{"formula": "NbRhCo4", "sg": "F-43m", "xc": "HSE06", "remark": "doubtful", "cell volume per atom [Å3/atom]": 12.9}
{"formula": "Li₇Sb", "sg": "P-6m2, no. 187", "xc": "HSE06", "cell volume per atom [Å3/atom]": 18.7}